At the r²SCAN+rVV10 level, Mo(NtBu)2(NMe2)2 adsorbed on β-Si3N4(0001) with 6.0 NH2 and 6.0 NH per nm² (not dissociated, surface concentration 0.67E14 cm-2) shows a total Bader charge summed over the adsorbate atoms, net of nuclear charge of 0.01 e and an E_vac(after adsorption) − E_vac(before adsorption) of -0.21 eV.